First-principles data

At the HSE06 level, Zn3SeS2 (Cc) shows an enthalpy of formation of -0.93 eV atom⁻¹.
At the r2SCAN+rVV10 level, chalcopyrite CuAlSe2 (I-42d) shows an enthalpy of formation of -0.74 eV atom⁻¹.